Calculated properties

1. Cs₂Rb₂Au₂AsP (Pm): HSE06 hybrid DFT (remark: doubtful: it includes the strain energy of another functional's geometry) alloy formation enthalpy from the Ama2 parent compounds CsRbAuP and CsRbAuAs -0.015 meV atom⁻¹